Computed values

We ran GGA-PBEsol on triclinic HgGa2SeTe3 in P1, No. 1 and found that its K0 is 32 GPa.
When Cd3Ag in Cmmm is calculated with HSE12s, the calculated VBM–CBM gap is 0.00 eV.
When orthorhombic MgZn2S3 (magnesium zinc sulfide) in Imm2, No. 44 is calculated with GGA-PBEsol, the lowest optical phonon frequency at Γ (imaginary shown as negative) is 84.94 cm⁻¹, the average lattice thermal conductivity at 300 K is 16.51 W m-1 K-1 and the average lattice thermal conductivity of the isotopically pure crystal at 300 K is 17.07 W m-1 K-1.
We ran HSE06 hybrid DFT on CsInS2 in I-4m2 and found that its calculated Eg^dir is 2.792 eV.
When tetragonal Sr4SnTe5 (strontium tin telluride) in I4/mmm, No. 139 (+0.75% strain applied along the [001] axis) is calculated with r2SCAN meta-GGA, the strain energy per atom is 0.524 meV atom⁻¹ and the σ (uniaxial, tension positive) is 0.599 GPa.
We ran r2SCAN meta-GGA on orthorhombic Ta3MoSiP3 in Amm2, No. 38 and found that its electron-phonon coupling strength λ is 0.191 and its electron mean free path λ (300 K) is 10.88 nm.
We ran r2SCAN meta-GGA on tetragonal ordered Hf0.25Zr0.75C in I4/mmm, No. 139 and found that its volume per atom is 12.9 Å³ per atom.
We ran SevenNet-l3i5 (machine-learned potential) on CrIr5 in P-62m and found that its stiffness matrix element C44 is 92.64 GPa, its Poisson's ratio (Voigt–Reuss–Hill average) is 0.358, its longitudinal sound velocity vl (polycrystalline) is 4.839 km s⁻¹, its transverse elastic wave velocity in the polycrystal is 2.275 km s⁻¹ and its ΘD (elastic) is 315.3 K.